DFT results

At the r2SCAN+SOC level, HfTaN in P4/nmm shows a cell volume per atom of 14.1 Å3/atom.